{"formula": "PtHf3S4Te4", "sg": "R3m", "xc": "MACE-MPA-0 (machine-learned potential)", "E_f [eV atom⁻¹]": -0.96}
{"formula": "Au3AsSSe3", "sg": "Cm", "xc": "r2SCAN", "remark": "doubtful: it includes the strain energy of another functional's geometry", "E_f [eV atom⁻¹]": 0.10}
{"formula": "SiSn", "sg": "P3m1", "xc": "PBEsol", "E_f [eV atom⁻¹]": 0.13}
{"formula": "Ni2Ta2GeSi", "sg": "Pmc21", "xc": "r2SCAN", "E_f [eV atom⁻¹]": -0.58}
{"formula": "Ir2FeGe", "sg": "Fm-3m", "xc": "r2SCAN", "E_f [eV atom⁻¹]": -0.06}
{"formula": "CdPb4S4Te", "sg": "I4/m", "xc": "mBEEF", "remark": "doubtful: it includes the strain energy of another functional's geometry", "E_f [eV atom⁻¹]": -0.49}
{"formula": "AlAgCoTa", "sg": "F-43m", "xc": "r2SCAN", "E_f [eV atom⁻¹]": 0.07}
{"formula": "InAlB2P4", "sg": "I-42m", "xc": "RPA@r2SCAN", "E_f [eV atom⁻¹]": -0.19}
{"formula": "Al6GaNAs6", "sg": "Cm", "xc": "r2SCAN", "E_f [eV atom⁻¹]": -0.61}
{"formula": "Ti4V2C3N3", "sg": "P3m1", "xc": "HSE06", "E_f [eV atom⁻¹]": -0.83}
{"formula": "NaAl2S3I", "sg": "Cm", "xc": "r2SCAN", "E_f [eV atom⁻¹]": -1.29}
{"formula": "C5RuSe5", "sg": "C2/c", "xc": "HSE06", "remark": "doubtful: it includes the strain energy of another functional's geometry", "E_f [eV atom⁻¹]": 1.07}